When Zn3SnHg2S6 [P1] is calculated with MACE-MPA-0 (machine-learned potential), the shear modulus (Hill average) is 11.31 GPa, the Young's modulus (Hill average) is 31.50 GPa, the Poisson's ratio (Hill average) is 0.393, the longitudinal speed of sound in a polycrystal is 3.513 km/s, the transverse speed of sound in a polycrystal is 1.477 km/s and the elastic Debye temperature is 171.8 K.